Calculated properties

MnCr2TeO8 [Cmmm] was studied in PBEsol (remark: not the ground state), where its density of states within about 0.4 eV of the Fermi energy equals 0.342 states/eV per atom, its electron spin polarization in an energy window around E_F equals 54.63 % and its max. atomic spin moment m_s equals 2.183 Bohr magnetons.